Computed values

Crystal & Space group & Case & Functional & Remark & Result \\
\hline
C1 Ga1 Hf2 & #194 & - & PET-OMAD-S (machine-learned potential) & - & elastic constant C44 94.49 GPa; Poisson's ratio (Hill average) 0.223; longitudinal speed of sound in a polycrystal 4.701 km/s; transverse speed of sound in a polycrystal 2.808 km/s; elastic Debye temperature 367.6 K \\
Au1 Hf1 Ir1 Pt1 & #47 & - & PET-OMat-S (machine-learned potential) & - & lowest optical phonon at the zone centre (negative if imaginary) 97.85 cm⁻¹ \\
BaMgCu2V2O8 & P-3 & - & SCAN+rVV10 & - & energy of formation -2.50 eV/atom \\
Cd4ZnSTe4 & R3m & - & PBEsol+D3(BJ) & doubtful: it includes the strain energy of another functional's geometry & energy of formation -0.31 eV/atom \\
Ag1 Al1 In1 Mg1 & #8 & in the MgAgInGa lattice & HSE06 & - & theoretical band gap 0.00 eV \\
Co2 Ni3 Rh1 Sc6 & #71 & - & SevenNet-l3i5 (machine-learned potential) & - & lowest optical phonon at the zone centre (negative if imaginary) 78.66 cm⁻¹ \\
Ag1 Pd2 Sn2 & #156 & - & BLYP & - & volume 21.7 Å³/atom \\
Be1 O1 & #136 & +0.5% uniaxial strain parallel to [001] & r2SCAN & - & mean transverse strain -0.114 % \\